First-principles data

## interstitial O at the asymmetric 48.9° grain boundary (1 -4 0)/(-10 -2 7) (Σ51) in bcc Mo, site ranked 1 of 121 from the most stable by a learned potential, 0.81 solute atoms per nm²
DFT-PBEsol results
remark: not checked against measurements
segregation energy from its most stable site in bulk Mo (negative if bound): -2.90 eV